When an O atom (bonded to 1 In and 3 Zn; 2.97 Å from the defect) at an O vacancy (charge +2; the missing O was bonded to 1 In and 3 Zn; nearest metals In at 2.3 Å, Zn at 2.4 Å, Zn at 2.5 Å, Zn at 2.7 Å and Zn at 3.3 Å) in amorphous indium zinc oxide with an atomic In:Zn ratio of 1:2 is calculated with HSE06 on r2SCAN geometries (remark: such values missed their lab check; a learned potential made the glass; the sign means little, as η is near 1), the C_Q (e²qQ/h) of ¹⁷O is -1.42 MHz. When an O atom (bonded to 2 In and 2 Zn; 2.80 Å from the defect) at an O vacancy (charge 0; the missing O was bonded to 1 In and 3 Zn; nearest metals Zn at 1.4 Å, Zn at 1.8 Å, Zn at 1.9 Å, In at 2.3 Å and Zn at 3.0 Å) in amorphous indium zinc oxide with an atomic In:Zn ratio of 1:1 is calculated with HSE06 on r2SCAN geometries (remark: such values missed their lab check; a learned potential made the glass), the C_Q (e²qQ/h) of ¹⁷O is 2.71 MHz. When an O atom (bonded to 3 In; to 4 In without the defect; 2.03 Å from the defect) at an O vacancy (charge +2; the missing O was bonded to 3 In; nearest metals In at 2.1 Å, In at 2.5 Å, In at 3.3 Å, In at 3.4 Å and In at 3.5 Å) in In2O3 in the amorphous state is calculated with HSE06 on r2SCAN geometries (remark: such values missed their lab check; a learned potential made the glass; includes a lasting rearrangement of the glass; the sign means little, as η is near 1), the C_Q (e²qQ/h) of ¹⁷O is -3.89 MHz. We ran HSE06 on r2SCAN geometries on an O atom (bonded to 1 In and 2 Ga; 3.09 Å from the defect) at interstitial H (charge +1; as a hydroxyl; nearest metals Ga at 2.4 Å, In at 2.7 Å, Ga at 2.8 Å, In at 2.9 Å and In at 3.1 Å) in amorphous indium gallium oxide with an atomic In:Ga ratio of 1:1 (remark: such values missed their lab check; a learned potential made the glass; includes a lasting rearrangement of the glass) and found that its C_Q (e²qQ/h) of ¹⁷O is 5.76 MHz. When an O atom (bonded to 2 In, 1 Ga and 1 Zn; 3.84 Å from the defect) at interstitial H (charge -1; as a hydroxyl; nearest metals Ga at 2.4 Å, Zn at 2.6 Å, In at 2.7 Å, Ga at 2.8 Å and In at 2.9 Å) in In-Ga-Zn oxide (amorphous, 3:2:1 metal atomic ratio) is calculated with DFT-r2SCAN (remark: such values missed their lab check; a learned potential made the glass; it may ionize in a larger cell; metals trap two of the electrons, and in HSE06 such forms are almost never as stable as charge +1), the C_Q (e²qQ/h) of ¹⁷O is -1.63 MHz and the asymmetry parameter of the nuclear quadrupole interaction is 0.62. When an O atom (bonded to 2 In, 1 Ga and 1 Zn at 1.89 to 2.49 Å) in In-Ga-Zn oxide (amorphous, 2:1:1 metal atomic ratio) (defect-free quenched configuration #7) is calculated with HSE06 on r2SCAN geometries (remark: such values missed their lab check; a learned potential made the glass), the C_Q (e²qQ/h) of ¹⁷O is 5.20 MHz. We ran HSE06 on r2SCAN geometries on an O atom (bonded to 1 Ga and 2 Zn; 3.49 Å from the defect) at interstitial H (charge +1; as a hydroxyl; nearest metals Zn at 2.3 Å, Zn at 2.4 Å, Zn at 2.5 Å, Zn at 2.8 Å and Zn at 3.2 Å) in amorphous Ga-Zn oxide (Ga:Zn = 1:1) (remark: such values missed their lab check; a learned potential made the glass) and found that its C_Q (e²qQ/h) of ¹⁷O is -4.55 MHz. When an O atom (bonded to 1 Ga and 3 Zn; 2.79 Å from the defect) at interstitial H (charge -1; as H on metal; nearest metals Zn at 1.7 Å, Ga at 1.7 Å, Zn at 3.1 Å, Ga at 3.2 Å and Zn at 3.2 Å) in amorphous gallium zinc oxide with an atomic Ga:Zn ratio of 5:1 is calculated with HSE06 on r2SCAN geometries (remark: such values missed their lab check; a learned potential made the glass; usually not the lowest form at this charge; includes a lasting rearrangement of the glass), the C_Q (e²qQ/h) of ¹⁷O is 4.13 MHz. When an O atom (bonded to 4 Zn; 3.09 Å from the defect) at an O vacancy (charge 0; the missing O was bonded to 4 Zn; nearest metals Zn at 1.7 Å, Zn at 1.9 Å, Zn at 2.1 Å, Zn at 2.8 Å and Zn at 2.9 Å) in amorphous indium zinc oxide with an atomic In:Zn ratio of 1:5 is calculated with DFT-r2SCAN (remark: such values missed their lab check; a learned potential made the glass; it may ionize in a larger cell), the C_Q (e²qQ/h) of ¹⁷O is 3.32 MHz and the asymmetry parameter of the nuclear quadrupole interaction is 0.21. We ran LAK on r2SCAN geometries on an O atom (bonded to 1 In, 1 Ga and 1 Zn; 3.72 Å from the defect) at interstitial H (charge +1; as a hydroxyl; nearest metals Ga at 2.4 Å, Ga at 2.6 Å, In at 2.7 Å, In at 2.8 Å and In at 2.8 Å) in InGaZnO4 in the amorphous state (remark: such values missed their lab check; a learned potential made the glass) and found that its C_Q (e²qQ/h) of ¹⁷O is 4.29 MHz. We ran LAK on r2SCAN geometries on an O atom (bonded to 3 In; 1.87 Å from the defect) at interstitial H (charge -1; as a hydroxyl; nearest metals Ga at 2.3 Å, In at 2.4 Å, In at 2.6 Å, Zn at 2.7 Å and In at 2.7 Å) in In-Ga-Zn oxide (amorphous, 4:1:1 metal atomic ratio) (remark: such values missed their lab check; a learned potential made the glass; metals trap two of the electrons, and in HSE06 such forms are almost never as stable as charge +1) and found that its C_Q (e²qQ/h) of ¹⁷O is 3.22 MHz. We ran LAK on r2SCAN geometries on an O atom (of a hydroxyl; neighbours Ga at 1.94 Å (which has 4 O), In at 2.23 Å (6 O), In at 2.36 Å (6 O); H at 0.984 Å; 0.98 Å from the defect) at interstitial H (charge -1; as a hydroxyl; nearest metals Ga at 2.6 Å, In at 2.6 Å, Ga at 2.6 Å, In at 2.7 Å and Ga at 3.1 Å) in amorphous In-Ga-Zn oxide (In:Ga:Zn = 2:2:1) (remark: such values missed their lab check; a learned potential made the glass; it may ionize in a larger cell; metals trap two of the electrons, and in HSE06 such forms are almost never as stable as charge +1) and found that its C_Q (e²qQ/h) of ¹⁷O is -5.44 MHz and its asymmetry parameter of the nuclear quadrupole interaction is 0.30.